At the HSE06 hybrid DFT level, HfO2 containing a three-coordinate vacancy with Δμ(O) set to −3.7 eV shows a relaxation energy of the first electron of 1.28 eV, an optical depth of the first electron of 3.38 eV and a binding energy of 0.000 eV.
At the r²SCAN (Freysoldt) level, Ge-doped ZrO2 (isolated dopant, Δμ(O) = −2 eV) shows a relaxation energy of the first electron of 1.61 eV, an optical depth of the first electron of 2.37 eV, a correlation energy U of -0.424 eV and a binding energy of 0.000 eV.